{"formula": "YTaIr2Sb2", "sg": "I-42d", "case": "(213) surface", "xc": "r2SCAN", "remark": "may be polar", "surface energy [J/m2]": 1.8}
{"formula": "Se8S", "sg": "P2/c", "case": "temperature: 600, bands: hse06, carriers: holes, doping: 19", "xc": "strained cells' stresses (r2SCAN+rVV10)", "longitudinal modulus, as AMSET was given it [GPa]": 30}
{"formula": "Sc23VO32", "sg": "P4/mmm", "xc": "r2SCAN", "remark": "the magnetic order is undecided", "magnetic moment [μB/atom]": 0.0}
{"formula": "tetragonal P2Si7Zn", "sg": "P-4m2, no. 115", "xc": "HSE06", "complexity factor of the electrons in HSE06": 1.8, "electron mass in HSE06, in the lightest direction [mₑ]": 0.23, "electron mass in HSE06, in the heaviest direction [mₑ]": 4.69, "least vertical distance from the electrons' band to the next, near its edge, in HSE06 [eV]": 0.05, "assured complexity factor of the electrons in HSE06": 1.7, "assured density-of-states mass of the electrons in HSE06 [mₑ]": 0.46}
{"formula": "LiSm3SiS7", "sg": "P63", "xc": "HSE06", "density [g/cm³]": 4.75, "experimental value": "density = 4.8 g/cm³ (hexagonal, calculated from lattice parameters)"}
{"formula": "tetragonal ordered Rb1.5K0.5LiFeF6", "sg": "P4/nmm, no. 129", "xc": "r2SCAN", "density [g/cm³]": 3.99, "energy above competing phases [meV/atom]": 2, "cohesive energy [eV/atom]": 4.28}
{"formula": "HfTi2O3", "sg": "P-6", "xc": "r2SCAN+U", "density [g/cm³]": 7.90, "energy above competing phases [meV/atom]": 157}
{"formula": "trigonal LaMgN4NbZn", "sg": "P31, no. 144", "xc": "r2SCAN with independent particles and HSE06's gap", "Abbe number": 15.5, "spread of the onset of absorption between polarisations [eV]": 0.03, "electronic permittivity by independent particles": 6.29, "limiting solar efficiency of a film 500 nm thick [%]": 0.8, "absorption coefficient at 589 nm [per μm]": 0.00}
{"formula": "Ti7O11", "sg": "C2/m", "xc": "r2SCAN", "formation energy [eV/atom]": -3.2}
{"formula": "MgAuAlS3", "sg": "R3m", "xc": "HSEsol", "formation energy [eV/atom]": -0.9}
{"formula": "monoclinic PtZn4", "sg": "Cm, no. 8", "xc": "r2SCAN", "formation energy [eV/atom]": -0.4}
{"formula": "monoclinic Au6Pd4Po4Te7", "sg": "C2/m, no. 12", "xc": "r2SCAN+rVV10", "shear modulus [GPa]": 15, "Young's modulus [GPa]": 41}